DFT results

formula & symmetry & functional & remark & energy of mixing from TiC and TiSi in the Fm-3m structure [meV/atom] \\
\hline
Ti$_4$SiC$_3$ & Pm$\bar{3}$m & LDA (VWN) & doubtful: it includes the strain energy of another functional's geometry & 369.0 \\